Simulation summary

We ran DFT (PBEsol) on Ta2V4FeIr in Pm and found that its E_form is -0.3 eV per atom. When Sc15SnO24 in C2 is calculated with optB88-vdW, the largest local magnetic moment (spin contribution) is 0.330 μB. We ran r2SCAN+D3(BJ) on a neutral O monovacancy (site 2 of 3) in SrIrZnO5 in C2/c (periodic cell with 32 atoms) (remark: doubtful: the cells may be in different spin or electronic states, so their differences needn't come from the stated change) and found that its electronic DOS in a window of about ±0.4 eV centered on the Fermi energy is 0.285 states/eV per atom, its spin polarization around the Fermi energy is -47.99 %, its total spin magnetic moment of the cell is 7.994 μB and its largest local magnetic moment (spin contribution) is 1.140 μB. We ran MACE-MPA-0 (machine-learned potential) on a Co-on-Si substitution in C40 chromium disilicide in P6222 (1 in every 18 substituted) and found that its substitution energy E_sub is 0.1 eV.